Simulation summary

transition-state theory on rev-vdW-DF2//r2SCAN+rVV10 predicts that the reaction [C2H5O]* + MoO2Cl2 → Cl* + [C2H5O]MoO2Cl at a full inhibitor layer of ethanol (bound by EtOH → C2H5O* + ½ H2; 4.7 per nm²) on Cu(111) (clean surface) (1.48 nm² cell, gas at 10 Pa) (remark: not checked against measurements; a higher saddle may lie on the way; with estimated vibrations) has a base-10 logarithm of the per-site net rate in s⁻¹ at 250 °C, assuming no competing reactions of 4.2, a base-10 logarithm of the per-site net rate in s⁻¹ at 400 °C, assuming no competing reactions of 4.0 and a base-10 logarithm of the per-site net rate in s⁻¹ at 550 °C, assuming no competing reactions of 3.6.
transition-state theory on ωB97M-V//r2SCAN+rVV10 gives the reaction O-[C5H15N2Si]* + Hf(NMe2)4 → O-Hf(NMe2)3* + [C5H15N2Si]NMe2 (Hf(NMe2)4 = tetrakis(dimethylamido)hafnium) at a full inhibitor layer of tris(dimethylamino)(methyl)silane (bound by SiMe(NMe2)3 + H* → SiC5H15N2* + C2H7N; 1.4 per nm²), less one molecule per cell, on amorphous SiO2 with 4.1 OH per nm² (1.45 nm² cell, gas at 10 Pa) (remark: not checked against measurements; one patch of a glass that a learned potential made; the slab has a lower form; with estimated vibrations) a base-10 logarithm of the per-site net rate in s⁻¹ at 150 °C, assuming no competing reactions of -11.5, a base-10 logarithm of the per-site net rate in s⁻¹ at 250 °C, assuming no competing reactions of -10.4 and a base-10 logarithm of the per-site net rate in s⁻¹ at 350 °C, assuming no competing reactions of -9.5.
transition-state theory on ωB97M-V//r2SCAN+rVV10 predicts that the reaction NH2* + PhSH → SPh* + NH3 (PhSH = benzenethiol) on amorphous Si$_{3}$N$_{4}$ film surface with NH$_{2}$ and NH site densities of 4.3 and 4.3 nm⁻², respectively (1.16 nm² cell, gas at 10 Pa) (remark: r2SCAN+rVV10 missed its lab check on sticking probabilities; a lower path may exist; its edge-sharing tetrahedra may be unusually reactive; one patch of a glass that a learned potential made; the slab has a lower form) has a base-10 logarithm of the per-site net rate in s⁻¹ at 150 °C, assuming no competing reactions of -4.7, a base-10 logarithm of the per-site net rate in s⁻¹ at 250 °C, assuming no competing reactions of -4.0, a base-10 logarithm of the per-site net rate in s⁻¹ at 350 °C, assuming no competing reactions of -3.5 and a base-10 logarithm of the per-site net rate in s⁻¹ at 450 °C, assuming no competing reactions of -3.2.
transition-state theory on rev-vdW-DF2//r2SCAN+rVV10 predicts that the reaction [I]* + Hf(NMe2)4 → NMe2* + [I]Hf(NMe2)3 (Hf(NMe2)4 = tetrakis(dimethylamido)hafnium) at a full inhibitor layer of iodoethane (bound by EtI → C2H4* + I* + ½ H2; 2.5 per nm²) on Ru(0001) (clean surface) (1.57 nm² cell, gas at 10 Pa) (remark: not checked against measurements; from a constrained structure, not a true saddle; the products lie above the transition state; with estimated vibrations) has a base-10 logarithm of the per-site net rate in s⁻¹ at 150 °C, assuming no competing reactions of -18.8, a base-10 logarithm of the per-site net rate in s⁻¹ at 250 °C, assuming no competing reactions of -16.5 and a base-10 logarithm of the per-site net rate in s⁻¹ at 350 °C, assuming no competing reactions of -14.9.